{"formula": "hexagonal SZn", "case": "+1% isotropic strain within the (0001) plane", "xc": "PET-OMat-S+D3(BJ) (machine-learned potential)", "strain energy per atom [meV per atom]": 1.667, "average in-plane normal stress (+ tensile, − compressive) [GPa]": 1.388}
{"formula": "L12 Pd₃Ti", "case": "ε = +1.6% along [001], all other strain components zero", "xc": "MEAM (force field)", "strain energy per atom [meV per atom]": 2.489, "uniaxial stress σ (positive in tension) [GPa]": 3.293}
{"formula": "cristobalite-type BO₄P", "sg": "#82", "case": "+1% isotropic strain within the (100) plane", "xc": "MACE-MPA-0+D3(BJ) (machine-learned potential)", "strain energy per atom [meV per atom]": 1.276, "average in-plane normal stress (+ tensile, − compressive) [GPa]": 1.891}
{"formula": "rhombohedral As₂BGa", "sg": "#160", "case": "-2.25% isotropic strain within the (0001) plane", "xc": "r2SCAN meta-GGA", "strain energy per atom [meV per atom]": 12.84, "average in-plane normal stress (+ tensile, − compressive) [GPa]": -5.242}
{"formula": "trigonal Mg₃Sb₂", "sg": "#164", "case": "ε_[112̄0] = -1%, uniaxial", "xc": "r2SCAN meta-GGA", "strain energy per atom [meV per atom]": 0.444, "uniaxial stress σ (positive in tension) [GPa]": -0.555}
{"formula": "cubic Mg₂Si", "sg": "#225", "case": "ε_[111] = +0.8%, uniaxial", "xc": "WC", "strain energy per atom [meV per atom]": 0.444, "uniaxial stress σ (positive in tension) [GPa]": 0.848}
{"formula": "orthorhombic ordered Si₀.₅Ge₀.₅", "sg": "#51", "case": "-1.5% isotropic strain within the (001) plane", "xc": "Tersoff (force field)", "strain energy per atom [meV per atom]": 4.603, "average in-plane normal stress (+ tensile, − compressive) [GPa]": -2.339}
{"formula": "α-Al", "case": "+0.75% isotropic strain within the (001) plane", "xc": "PBE+D4", "remark": "doubtful: the k-mesh, or the interpolation on it, may be too coarse", "strain energy per atom [meV per atom]": 1.293, "average in-plane normal stress (+ tensile, − compressive) [GPa]": 1.661}
{"formula": "trigonal C₂K₂Pd", "sg": "#164", "case": "ε_[0001] = +0.5%, uniaxial", "xc": "PET-OMAD-S (machine-learned potential)", "strain energy per atom [meV per atom]": 0.473, "uniaxial stress σ (positive in tension) [GPa]": 1.279}
{"formula": "zinc-blende AlP", "sg": "F-43m", "case": "+1.6% biaxial strain in the (110) plane", "xc": "WC", "strain energy per atom [meV per atom]": 5.569, "average in-plane normal stress (+ tensile, − compressive) [GPa]": 2.745}
{"formula": "cubic AlAs", "case": "ε_[001] = +1%, uniaxial", "xc": "GFN1-xTB (tight binding)", "strain energy per atom [meV per atom]": 0.310, "uniaxial stress σ (positive in tension) [GPa]": 0.486}
{"formula": "zinc-blende InP", "case": "ε_[001] = -0.75%, uniaxial", "xc": "DFT (PBEsol)", "strain energy per atom [meV per atom]": 0.257, "uniaxial stress σ (positive in tension) [GPa]": -0.418}
{"formula": "gamma-AlTi", "sg": "#123", "case": "ε_[110] = -1%, uniaxial", "xc": "MEAM (force field)", "strain energy per atom [meV per atom]": 0.554, "uniaxial stress σ (positive in tension) [GPa]": -1.094}
{"formula": "Sn2GeSi", "sg": "P-4m2", "case": "+3.6% biaxial strain in the (001) plane, other dimensions held", "xc": "r2SCAN meta-GGA", "strain energy per atom [meV per atom]": 26.79, "average in-plane normal stress (+ tensile, − compressive) [GPa]": 4.081}
{"formula": "tetragonal AsMgNa", "sg": "#129", "case": "under biaxial strain of +2% in the (001) plane, other dimensions fixed", "xc": "PET-OMat-S (machine-learned potential)", "strain energy per atom [meV per atom]": 4.359, "average in-plane normal stress (+ tensile, − compressive) [GPa]": 1.421}
{"formula": "B3 BeSe", "case": "-1.5% isotropic strain within the (001) plane", "xc": "PET-MAD-S 1.6 (machine-learned potential)", "strain energy per atom [meV per atom]": 3.393, "average in-plane normal stress (+ tensile, − compressive) [GPa]": -2.183}
{"formula": "hexagonal Na3P", "sg": "P63/mmc", "case": "-2% biaxial strain in the (0001) plane", "xc": "DFT (PBEsol)", "strain energy per atom [meV per atom]": 5.680, "average in-plane normal stress (+ tensile, − compressive) [GPa]": -1.611}
{"formula": "tetragonal B₃N₂P", "sg": "#119", "case": "-2% isotropic strain within the (100) plane", "xc": "GFN1-xTB (tight binding)", "strain energy per atom [meV per atom]": 14.12, "average in-plane normal stress (+ tensile, − compressive) [GPa]": -14.95}
{"formula": "cubic GeMg₂O₄", "sg": "#227", "case": "+1.5% isotropic strain within the (001) plane", "xc": "PET-MAD-S 1.6 (machine-learned potential)", "strain energy per atom [meV per atom]": 4.216, "average in-plane normal stress (+ tensile, − compressive) [GPa]": 4.361}
{"formula": "SnSi3", "sg": "P-4m2", "case": "+1.5% biaxial strain in the (001) plane", "xc": "DFT (PBE)", "strain energy per atom [meV per atom]": 4.034, "average in-plane normal stress (+ tensile, − compressive) [GPa]": 1.818}
{"formula": "marcasite FeS2", "sg": "Pnnm", "case": "+3% uniaxial strain along [001], other dimensions held", "xc": "DFT (PBEsol)", "strain energy per atom [meV per atom]": 11.47, "uniaxial stress σ (positive in tension) [GPa]": 9.431}
{"formula": "trigonal ordered Sc₀.₅Ga₀.₅N", "sg": "#156", "case": "+3% isotropic strain within the (0001) plane", "xc": "DFT (PBE)", "strain energy per atom [meV per atom]": 15.43, "average in-plane normal stress (+ tensile, − compressive) [GPa]": 5.925}
{"formula": "rutile O₂Ru", "case": "ε = +1% along [001], all other strain components zero", "xc": "SevenNet-l3i5 (machine-learned potential)", "strain energy per atom [meV per atom]": 1.592, "uniaxial stress σ (positive in tension) [GPa]": 4.712}
{"formula": "NaN3", "sg": "R-3m", "case": "+1.6% biaxial strain in the (0001) plane", "xc": "r2SCAN meta-GGA", "strain energy per atom [meV per atom]": 0.440, "average in-plane normal stress (+ tensile, − compressive) [GPa]": 0.629}
{"formula": "KTaO3", "sg": "Pm-3m", "case": "+1.5% biaxial strain in the (001) plane, other dimensions held", "xc": "DFT (PBEsol)", "strain energy per atom [meV per atom]": 8.558, "average in-plane normal stress (+ tensile, − compressive) [GPa]": 7.285}
{"formula": "beta-cristobalite O₂Si", "sg": "#122", "case": "ε_[001] = +1%, uniaxial", "xc": "PET-OMAD-S+D3(BJ) (machine-learned potential)", "strain energy per atom [meV per atom]": 0.337, "uniaxial stress σ (positive in tension) [GPa]": 0.747}
{"formula": "rhombohedral AsBGaSb", "sg": "#160", "case": "+1.6% isotropic strain within the (0001) plane", "xc": "r2SCAN meta-GGA", "strain energy per atom [meV per atom]": 6.502, "average in-plane normal stress (+ tensile, − compressive) [GPa]": 3.069}
{"formula": "rhombohedral C₂SiZr", "sg": "#160", "case": "ε = +2.25% along [0001], all other strain components zero", "xc": "SevenNet-l3i5 (machine-learned potential)", "strain energy per atom [meV per atom]": 5.929, "uniaxial stress σ (positive in tension) [GPa]": 6.071}
{"formula": "antifluorite K₂Te", "case": "+1% isotropic strain within the (001) plane", "xc": "PBE+D3", "strain energy per atom [meV per atom]": 0.495, "average in-plane normal stress (+ tensile, − compressive) [GPa]": 0.224}
{"formula": "hexagonal GaN", "case": "-3% isotropic strain within the (0001) plane", "xc": "SCAN", "strain energy per atom [meV per atom]": 30.27, "average in-plane normal stress (+ tensile, − compressive) [GPa]": -15.23}
{"formula": "B1 CaSe", "case": "ε_[001] = +1%, uniaxial", "xc": "MACE-MPA-0+D3(BJ) (machine-learned potential)", "strain energy per atom [meV per atom]": 0.896, "uniaxial stress σ (positive in tension) [GPa]": 1.096}
{"formula": "rock-salt CsF", "sg": "#225", "case": "-3% isotropic strain within the (001) plane", "xc": "PET-OMAD-S (machine-learned potential)", "strain energy per atom [meV per atom]": 8.994, "average in-plane normal stress (+ tensile, − compressive) [GPa]": -1.987}